Calculated properties

crystal, system, functional, remark, O K-edge absorption cross section at the 1st of 3 peaks [Mb], X-ray absorption cross-section σ at the 2nd of 3 O K-edge peaks [Mb], "σ_peak (O K-edge XAS, peak 3 of 3) [Mb]"
amorphous InGaZnO4 of low density (4.75 g/cm³), "O atom (neighbours Ga at 1.77 Å (which has 4 O), Zn at 1.94 Å (4 O), Zn at 1.96 Å (3 O)), defect-free, quenched sample 7, 1 eV broadening, energy scale calibrated to ZnO's measured peak", r2SCAN with a full core hole, not checked against measurements; a learned potential made the glass, 0.86, 0.99, 0.79